Computed values

With r²SCAN+rVV10, we obtain for a Si atom (in C3H9Si; bonded to 3 C, and to O of the surface) of the adsorbed product of the step O-H* + SiMe3(NMe2) → O-SiMe3* + HNMe2 on β-Si₃N₄(0001) slab terminated by 6.0 OH and 6.0 NH per square nanometer of surface (at a coverage of 0.67/nm²) (remark: the surface is metastable, as it has a lower form; the product may have lower forms) a Si–C bond length of 1.86 Å, a Si(adsorbate)-O(surface) bond distance of 1.67 Å and a height above the topmost non-hydrogen atom of the adsorbate-free surface of 1.6 Å. With r²SCAN+rVV10, we obtain for a Si atom (bonded to C and 3 Cl, and to N of the surface) of intact adsorbed Si(nPr)Cl3 on bare TiN(100) (coverage 0.86 per nm²) (remark: at best metastable, as a reacted form is lower; a bond of the surface opens) a Si–C bond length of 1.89 Å, a smallest bonded Si–Cl distance of 2.12 Å, a length of the longest silicon–chlorine bond of 2.39 Å, a Si(adsorbate)-N(surface) bond distance of 1.73 Å and a height above the topmost non-hydrogen atom of the adsorbate-free surface of 2.3 Å. Calculations on a Si atom (in C2H6ClSi; bonded to 2 C and Cl, and to N of the surface) of reacted SiMe3Cl (split into C2H6ClSi (on Ga and N) and CH3 (on Ga)) on bare (101̄0) face of GaN (at a coverage of 1.01/nm²) with r²SCAN+rVV10 (remark: other products may be lower) yield a Si–C bond length of 1.86 Å, a Si–Cl bond length of 2.20 Å, a Si(adsorbate)-N(surface) bond distance of 1.73 Å and a height above the topmost non-hydrogen atom of the adsorbate-free surface of 1.9 Å. Calculations on a Si atom (bonded to C and 3 Cl, and to Si of the surface) of intact adsorbed SiMeCl3 on clean (010)-oriented NiSi surface (Pnma convention, b shorter than a and c) (at a coverage of 0.89/nm²) with r²SCAN+rVV10 (remark: the thin slab distorts; the surface is metastable, as it has a lower form; at best metastable, as a reacted form is lower) yield a Si–C bond length of 1.86 Å, a smallest bonded Si–Cl distance of 2.23 Å, a length of the longest silicon–chlorine bond of 2.41 Å, a silicon–silicon bond length to the surface of 2.39 Å and a height above the topmost non-hydrogen atom of the adsorbate-free surface of 2.2 Å. With r²SCAN+rVV10, we obtain for a Si atom (bonded to 2 C and 2 Cl) of gaseous dichlorodimethylsilane (SiMe2Cl2) (one molecule in free space) a Si–C bond length of 1.85 Å and a Si–Cl bond length of 2.06 Å. Calculations on a Si atom (in C3H9Si; bonded to 3 C, and to O of the surface) of the adsorbed product of the step SiMe3(NMe2) → SiMe3* + NMe2* on pristine monoclinic ZrO₂(1̄11) (at a coverage of 0.75/nm²) with r²SCAN+rVV10 (remark: the product may have lower forms) yield a Si–C bond length of 1.87 Å, a Si(adsorbate)-O(surface) bond distance of 1.66 Å and a height above the topmost non-hydrogen atom of the adsorbate-free surface of 1.8 Å. Calculations on a Si atom (in C2H6Si; bonded to 2 C, and to 2 O of the surface) of the adsorbed product of the step O-H* + O-SiMe2(NMe2)* → (O)2SiMe2* + HNMe2 (earlier: SiMe2(NMe2)2 binds at O-H and loses NMe2 as HNMe2) on surface-hydroxylated (0001) α-Al₂O₃ (areal density of bridging OH = 15.3 nm⁻²) (at a coverage of 0.73/nm²) with r²SCAN+rVV10 (remark: the product may have lower forms) yield a Si–C bond length of 1.88 Å, a length of the shortest bond from silicon to surface oxygen of 1.64 Å, a length of the longest bond from silicon to surface oxygen of 1.66 Å and a height above the topmost non-hydrogen atom of the adsorbate-free surface of 1.3 Å. Calculations on a surface Si atom (bonded to C and 2 Si, and to O of the adsorbate; 1.6 Å below the adsorbate-free surface's top heavy atom) beside reacted H2O2 (split into H2O (with no bond to the surface) and O (on Si)) on CH₃-terminated Si(111) (one CH₃ per surface Si atom) (at a coverage of 0.87/nm²) with r²SCAN+rVV10 (remark: other products may be lower) yield a Si–C bond length of 1.88 Å, a bond length d(Si-Si) of 2.33 Å and a Si(surface)-O(adsorbate) bond distance of 1.63 Å.